Calculated properties

fluorinated rutile SnO2(110) surface (4.7 terminal F/nm², 4.7 bridging F/nm²), O atom (in Cl2MoO2; bonded to Mo) of reacted MoO2Cl2 (turned into Cl2FMoO2 (with F from the slab, on F and Sn)), coverage 0.78 per nm² by PBEsol ΔSCF on r2SCAN+rVV10 geometries (remark: not checked against measurements; other products may be lower) -> O 1s binding energy shift relative to O bonded to Mo in gas-phase MoO2Cl2 -0.58 eV
antiparallel bilayer of H-WTe2 on PtS2 sliding from AbC AcA to AbC BaB stacking, sites lettered from the bottom, anions in capitals, strained to a common lattice by r2SCAN+rVV10 (remark: not checked against measurements) -> in-plane lattice parameter a 3.534 Å, in-plane biaxial strain of the PtS2 layer 0.18 %, biaxial strain of the H-WTe2 layer -0.20 %, change in electrostatic potential difference across the slab (vacuum above minus vacuum below) -178.2 mV, half the magnitude of the change in 2D out-of-plane polarization on switching 0.789 pC/m, interlayer binding energy (in AbC AcA stacking) 21.72 meV/Å²
a-InGaZnO4 with 6.9 surface OH sites per nm², band of the bend of OH bonded to Si (one mode per cell) at the reacting site after the step O-SiH3* + H2O → O-SiH2(OH)* + H2 (earlier: SiH3(NiPr2) binds at O-H and loses NiPr2 as HNiPr2), 1.2 nm² cell by PBEsol (remark: such values missed their lab check in r2SCAN+rVV10; one small patch, and a learned potential made the glass; the product may have lower forms) -> band position (harmonic approximation) 1242 cm^-1
MFM capacitor at V = 0 (film: Pca21 Hf0.5Zr0.5O2 (111), both electrodes: Ru (0001)), 6 cation planes thick, ordered alloy, hcp Ru strained to fit the film, abrupt single-domain model, polarization counted from cubic fluorite, with Mo in place of all the outermost cations and 1 O added for each outermost cation at its top interface by PBEsol on r2SCAN+rVV10 geometries (remark: not checked against measurements; rough, as the potential in the film isn't linear) -> difference in electron barrier height averaged over both contacts (upward minus downward polarisation) -0.14 eV
clean NiSi(010) surface (indexed in Pnma with b as the shortest axis), C atom (in C4H9S; bonded to 2 H, C and S) of reacted BuSH (split into C4H9S (on Si) and H (on Si)), coverage 0.89 per nm² by RPBE ΔSCF on r2SCAN+rVV10 geometries (remark: its lab check passed, but had no case like this; the thin slab distorts; the surface is metastable, as it has a lower form; other products may be lower) -> EB(C 1s) (EF = 0, calibrated to one experimental line) 284.84 eV
a single Na adatom on bare InAs(110) by r2SCAN+rVV10 (remark: this method missed its lab check on barriers; a lower route may have been missed) -> hopping diffusion barrier E_hop along the lowest-barrier direction 0.317 eV
supported Pt_2 cluster on Mo(110) with a half-monolayer (2×1) adlayer of O in 3-fold hollows, lowest form found, including any reaction with the surface by RPBE (remark: the same calculation in r2SCAN+rVV10 missed its lab check; may include a change of the surface itself; it reacts with the surface, and a lower structure may well be missing) -> energy per atom to break the cluster up completely into isolated adatoms on the surface 0.09 eV, excess energy per atom relative to the bulk metal 0.05 eV, E_bind per atom, free-atom reference (positive = stable) 4.78 eV
the reaction Ti(CH3)Cl3* → TiCl3* + CH3* on Al-terminated Al3Ti(110) precovered with 10.7 C per nm², 1.4 nm² cell by harmonic transition-state theory on RPBE//rev-vdW-DF2 (remark: the surface itself rearranges; the layer rearranges into a lower form than its reference; an adsorbed state may be short-lived; it may split as it lands; the layer has a lower arrangement that the search missed; counts from the reactant's rearranged layer; the top may be too high, as its layer is in a higher form than the reactant's; may include a further rebuilding of the surface) -> log10 k_fwd (s⁻¹) at 200 °C 6.8, log10 k_fwd (s⁻¹) at 300 °C 8.0, log10 k_fwd (s⁻¹) at 400 °C 8.9